Simulation summary

Q: What does r2SCAN+rVV10 give for Na$_{2}$Zn$_{2}$(C$_{2}$O$_{4}$)$_{3}$·2H$_{2}$O (P2$_{1}$/c, no. 14)?
A: The shear modulus is 14.7 GPa, the Young's modulus is 38.6 GPa, the Poisson ratio is 0.32, the density is 2.61 g/cm³, the hydrostatic bulk modulus is 28.0 GPa and the universal anisotropy index is 1.8.

Task: estimate the r²SCAN result for AlGa$_{5}$Y$_{2}$ (I4/mmm, no. 139).
Answer: shear modulus 46.9 GPa, Young's modulus 116 GPa, Poisson ratio 0.24, density 6.01 g/cm³, hydrostatic bulk modulus 73.5 GPa and universal anisotropy index 0.01